[LAK on r2SCAN geometries] amorphous indium-zinc oxide (1:3 In:Zn), Zn atom (bonded to 5 O; 3.24 Å from the defect) at an O vacancy (charge +2; the missing O was bonded to 2 In and 2 Zn; nearest metals In at 2.1 Å, Zn at 2.6 Å, Zn at 2.6 Å, In at 2.7 Å and Zn at 3.2 Å) (remark: such values missed their lab check; a learned potential made the glass; includes a lasting rearrangement of the glass): C_Q(⁶⁷Zn) = 24.0 MHz
[r2SCAN with semicore states] a-InGaZnO4 (low density, 4.75 g/cc), Zn atom (bonded to 5 O at 1.95 to 2.13 Å), defect-free, quenched sample 1 (remark: such values missed their lab check; a learned potential made the glass): C_Q(⁶⁷Zn) = 19.6 MHz
[LAK on r2SCAN geometries] a-InGaZnO (In:Ga:Zn = 4:2:3), Zn atom (bonded to 5 O; to 4 O without the defect; 3.52 Å from the defect) at an O vacancy (charge +2; the missing O was bonded to 2 In, 1 Ga and 1 Zn; nearest metals Zn at 1.8 Å, Ga at 2.5 Å, In at 2.6 Å, In at 2.7 Å and Zn at 3.5 Å) (remark: such values missed their lab check; a learned potential made the glass; the structure isn't a minimum in HSE06): C_Q(⁶⁷Zn) = 5.1 MHz
[r²SCAN] amorphous indium-zinc oxide (1:2 In:Zn), Zn atom (with a share of the trapped electrons; neighbours O at 1.99, 2.06 and 2.18 Å; nearest metal Zn at 2.65 Å; 3.79 Å from the defect) at interstitial H (charge -1; as a hydroxyl; nearest metals Zn at 2.4 Å, In at 2.4 Å, In at 2.8 Å, Zn at 3.0 Å and In at 3.0 Å) (remark: such values missed their lab check; a learned potential made the glass; it may ionize in a larger cell; metals trap two of the electrons, and in HSE06 such forms are almost never as stable as charge +1): C_Q(⁶⁷Zn) = -16.2 MHz, asymmetry parameter of the nuclear quadrupole interaction = 0.80
[r²SCAN] a-InGaZnO (In:Ga:Zn = 2:1:1), Zn atom (bonded to 5 O; 3.73 Å from the defect) at an O vacancy holding one H (charge +1; as H on metal; the missing O was bonded to 2 Ga and 1 Zn; nearest metals Ga at 1.9 Å, Zn at 1.9 Å, Ga at 2.4 Å, Ga at 2.4 Å and Ga at 3.4 Å) (remark: such values missed their lab check; a learned potential made the glass): C_Q(⁶⁷Zn) = -20.1 MHz, asymmetry parameter of the nuclear quadrupole interaction = 0.64
[r²SCAN] a-InGaZnO (In:Ga:Zn = 1:1:4), Zn atom (bonded to 4 O; to 5 O without the defect; 2.54 Å from the defect) at interstitial H (charge -1; as H on metal; nearest metals Ga at 1.5 Å, In at 2.3 Å, Zn at 2.5 Å, Zn at 2.5 Å and Zn at 3.1 Å) (remark: such values missed their lab check; a learned potential made the glass; usually not the lowest form at this charge; includes a lasting rearrangement of the glass): C_Q(⁶⁷Zn) = 35.9 MHz, asymmetry parameter of the nuclear quadrupole interaction = 0.49
[HSE06 on r2SCAN geometries] a-InGaZnO (In:Ga:Zn = 1:1:2), Zn atom (bonded to 4 O; 3.58 Å from the defect) at an O vacancy (charge +2; the missing O was bonded to 1 In and 3 Zn; nearest metals Zn at 2.0 Å, Zn at 2.0 Å, Zn at 2.3 Å, In at 2.4 Å and In at 3.3 Å) (remark: such values missed their lab check; a learned potential made the glass; includes a lasting rearrangement of the glass): C_Q(⁶⁷Zn) = -33.0 MHz
[r²SCAN] amorphous gallium-zinc oxide (1:5 Ga:Zn), Zn atom (bonded to 4 O; to 3 O without the defect; 3.24 Å from the defect) at an O vacancy holding one H (charge +1; as H on metal; the missing O was bonded to 4 Zn; nearest metals Zn at 1.7 Å, Zn at 2.1 Å, Zn at 2.8 Å, Zn at 3.2 Å and Zn at 3.6 Å) (remark: such values missed their lab check; a learned potential made the glass; includes a lasting rearrangement of the glass): C_Q(⁶⁷Zn) = -33.1 MHz, asymmetry parameter of the nuclear quadrupole interaction = 0.87
[LAK on r2SCAN geometries] amorphous In-Ga-Zn oxide (In:Ga:Zn = 1:3:6), Zn atom (bonded to 4 O at 1.98 to 2.09 Å), defect-free, quenched sample 2 (remark: such values missed their lab check; a learned potential made the glass): C_Q(⁶⁷Zn) = 28.5 MHz
[r²SCAN] amorphous indium-zinc oxide (1:1 In:Zn), Zn atom (with a share of the trapped electrons; neighbours O at 1.98, 2.06 and 2.10 Å; nearest metal Zn at 2.62 Å; 4.12 Å from the defect) at interstitial H (charge -1; as a hydroxyl; nearest metals Zn at 2.0 Å, In at 2.4 Å, In at 2.7 Å, In at 2.7 Å and In at 3.0 Å) (remark: such values missed their lab check; a learned potential made the glass; metals trap two of the electrons, and in HSE06 such forms are almost never as stable as charge +1): C_Q(⁶⁷Zn) = -18.2 MHz, asymmetry parameter of the nuclear quadrupole interaction = 0.16
[r²SCAN] amorphous indium-zinc oxide (1:5 In:Zn), Zn atom (bonded to 4 O; 3.38 Å from the defect) at an O vacancy (charge 0; the missing O was bonded to 3 In; nearest metals In at 1.8 Å, In at 1.9 Å, In at 2.3 Å, Zn at 3.1 Å and Zn at 3.2 Å) (remark: such values missed their lab check; a learned potential made the glass): C_Q(⁶⁷Zn) = 25.7 MHz, asymmetry parameter of the nuclear quadrupole interaction = 0.36
[r2SCAN with semicore states] a-InGaZnO (In:Ga:Zn = 2:2:1), Zn atom (bonded to 4 O at 1.89 to 2.06 Å), defect-free, quenched sample 5 (remark: such values missed their lab check; a learned potential made the glass; the sign means little, as η is near 1): C_Q(⁶⁷Zn) = -24.2 MHz
[HSE06 on r2SCAN geometries] amorphous In-Ga-Zn oxide (In:Ga:Zn = 1:2:1), Zn atom (bonded to 4 O; 3.53 Å from the defect) at an O vacancy holding one H (charge +1; as H on metal; the missing O was bonded to 1 In, 1 Ga and 1 Zn; nearest metals Ga at 1.7 Å, Zn at 1.9 Å, In at 2.9 Å, Zn at 3.5 Å and Ga at 3.5 Å) (remark: such values missed their lab check; a learned potential made the glass; includes a lasting rearrangement of the glass): C_Q(⁶⁷Zn) = 20.2 MHz
[r²SCAN] amorphous In-Ga-Zn oxide (In:Ga:Zn = 5:1:3), Zn atom (bonded to 4 O; 3.26 Å from the defect) at interstitial H (charge +1; as a hydroxyl; nearest metals In at 2.5 Å, In at 2.7 Å, Zn at 2.8 Å, In at 2.9 Å and In at 3.0 Å) (remark: such values missed their lab check; a learned potential made the glass): C_Q(⁶⁷Zn) = 15.5 MHz, asymmetry parameter of the nuclear quadrupole interaction = 0.58